First-principles data

Ca₂O₄Zr(010) [Pbam], d_slab = 9.8 Å / r2SCAN+D3(BJ)-ATM / theoretical direct gap Eg,dir 4.026 eV
K2MoO2S2 [C2/c], (001) surface, 8.2 Å film / HSEsol+SOC / theoretical direct gap Eg,dir 3.509 eV
sodium peroxide(112̄0) [P6₃/mmc], d_slab = 9.2 Å / HISS / theoretical direct gap Eg,dir 3.835 eV
Zn3SeTe2 [P63mc] / HSE06 hybrid DFT / theoretical direct gap Eg,dir 1.554 eV